Calculations on orthorhombic V8Ga (space group No. 69) with DFT (r2SCAN) yield an E_form of -0.09 eV atom⁻¹.